Computed values

[DFT-r2SCAN] ordered TaW0.5Mo0.5S4 (Cm), ε_biax = +2.4% in the (001) plane, all other strains zero: density of states within about 0.4 eV of the Fermi energy = 0.365 states/eV per atom
[DFT-PBE] FeIr (R-3m): density of states within about 0.4 eV of the Fermi energy = 0.924 states/eV per atom, largest atomic spin magnetic moment = 2.360 μB
[DFT-PBE] NbSi8Ta2Ti (C222), ε_biax = -3.6% in the (010) plane, all other strains zero: density of states within about 0.4 eV of the Fermi energy = 0.288 states/eV per atom, E_strain = 65.16 meV/atom, average in-plane stress (tensile positive) = -21.80 GPa
[DFT-r2SCAN] Al2Pt (I4/mcm), on the lattice of Al2Cu: density of states within about 0.4 eV of the Fermi energy = 0.290 states/eV per atom